Q: What does DFT-LDA give for a neutral Mo-on-Bi antisite in MoBiF6 (R-3) (32-atom cell) (remark: doubtful)?
A: The total magnetization of the cell is 9 Bohr magnetons and the max. atomic spin moment m_s is 2.864 Bohr magnetons.

Task: estimate the N12 result for Br2CdI2Pb (C2/m, monoclinic).
Answer: calculated direct band gap 2.738 eV

Task: estimate the PBEsol+DMFT result for a (001) slab of AsCrTe (P2_13, cubic) (slab thickness = 6.3 Å).
Answer: largest screened d-shell local moment in the paramagnetic phase 3.202 Bohr magnetons and maximum instantaneous local moment of a d shell 3.462 Bohr magnetons

Task: estimate the DFT (PBEsol) result for Sr4Cu4BiSb3 (Imm2).
Answer: bulk elastic modulus 52 GPa

Task: estimate the rVV10 result for a neutral S-site vacancy in SSn (P2_1/m, monoclinic) (Sn-rich limit, 32-atom supercell).
Answer: defect formation enthalpy ΔH_f 0.96 eV

Q: What does HSE06 hybrid DFT give for a (100) slab of CoSn4 (P4/nbm, tetragonal) (slab thickness = 12.4 Å)?
A: The electron work function is 4.17 eV.

Q: What does r2SCAN meta-GGA give for a substitutional Hf impurity at the Nb site (next to 1 C and 4 N) in AlCNNb (P3m1, trigonal) (1-in-12 replacement)?
A: The energy of substitution is -0.97 eV.

Q: What does r2SCAN meta-GGA give for a substitutional vanadium impurity at the Ti site (site 2 of 2) in AlNTi2 (R3m, rhombohedral) (1-in-14 replacement)?
A: The DOS near E_F (about ±0.4 eV) is 0.421 states/eV per atom.

Q: What does r2SCAN meta-GGA give for a neutral Cr antisite on the P site (6-fold site) in Cr6MgP4 (P-6m2, hexagonal) (33-atom supercell, referenced to the pure elements) (remark: doubtful: it includes the strain energy of another functional's geometry)?
A: The defect formation enthalpy ΔH_f is 3.64 eV.

Q: What does r2SCAN meta-GGA give for a substitutional Pd impurity at the Cu site (site 1 of 2) in Cu6GaZn (P-6m2, hexagonal) (1-in-18 replacement)?
A: The energy of substitution is -0.69 eV.

Task: estimate the LC-ωPBE result for Cu2S4SnZn (I-42m, tetragonal).
Answer: calculated largest energy gap near the Fermi level 6.320 eV and calculated gap between the highest occupied and lowest unoccupied levels 6.320 eV

Task: estimate the HSE06 hybrid DFT result for a substitutional Ta impurity at the Nb site in GeMn3Nb2 (P6_3/mmc, hexagonal) (1-in-12 replacement).
Answer: DOS near E_F (about ±0.4 eV) 0.549 states/eV per atom, spin polarization P close to the Fermi level -8.52 %, total magnetization of the cell 37.06 Bohr magnetons and max. atomic spin moment m_s 3.028 Bohr magnetons

Q: What does SevenNet-l3i5 (machine-learned potential) give for Hf2Si2W (P4/mbm, tetragonal)?
A: The elastic stiffness coefficient c44 is 86.65 GPa, the Poisson's ratio (Voigt–Reuss–Hill average) is 0.315, the polycrystalline P-wave velocity is 4.726 km s⁻¹, the polycrystalline transverse sound velocity is 2.455 km s⁻¹ and the Debye temperature from elastic constants is 319.5 K.

Task: estimate the r2SCAN meta-GGA result for a (11-20) slab of MgSSeZn (R3m, rhombohedral) (slab thickness = 8.0 Å).
Answer: mean nearest-neighbor separation 2.345 Å, film thickness (nucleus to nucleus) 6.375 Å and shortest interatomic contact 2.245 Å

Q: What does r2SCAN meta-GGA give for a (100) slab of Ga2Ti5Zn (I4/mmm, tetragonal) (slab thickness = 9.9 Å)?
A: The mean nearest-neighbor separation is 2.731 Å, the film thickness (nucleus to nucleus) is 8.190 Å and the shortest interatomic contact is 2.673 Å.

Task: estimate the HSE06+D3(BJ) result for TiSnS4 (C2/m).
Answer: calculated band gap 0.53 eV

Q: What does r²SCAN+SOC give for a neutral N-on-C antisite in Ti3NbC2N2 (Cmmm) (32-atom cell)?
A: The DOS near E_F (about ±0.4 eV) is 0.362 states/eV per atom.

Q: What does HSE06 hybrid DFT give for NbPd3 (P63/mmc)?
A: The bulk elastic modulus is 216 GPa.

Task: estimate the r2SCAN meta-GGA result for a substitutional Na impurity at the vanadium site (site 2 of 4) in O10SrV4 (P-1, triclinic) (1-in-8 replacement) (remark: doubtful).
Answer: energy of substitution 6.06 eV

Task: estimate the HSE12s+SOC result for the (11-20) surface of LaCu2InO4 (P-3m1) (5.4 Å film) (remark: doubtful: it includes the strain energy of another functional's geometry).
Answer: surface formation energy 0.72 J m⁻²

Task: estimate the HSEsol result for In5NiRh4 (P4/mmm, tetragonal).
Answer: DOS near E_F (about ±0.2 eV) 0.294 states/eV per atom

Task: estimate the BEEF-vdW result for a (110)-oriented film of CuIr (film thickness ca. 8 Å, Miller indices {110} referred to the underlying tetragonal lattice).
Answer: calculated band gap 0.00 eV

Q: What does HSE06 hybrid DFT give for Ir4PdTi11 (Immm, orthorhombic) (two dopants in close proximity) (remark: doubtful: it includes the strain energy of another functional's geometry)?
A: The E(pair) − E(isolated defects) is 0.985 eV.

Q: What does LDA+U+SOC give for a substitutional Mo impurity at the Ta site in fergusonite O4TaY (C2/c, monoclinic) (25% Mo doping)?
A: The total magnetization of the cell is 0.995 Bohr magnetons, the max. atomic spin moment m_s is 0.829 Bohr magnetons and the largest orbital moment magnitude on any atom is 0.047 Bohr magnetons.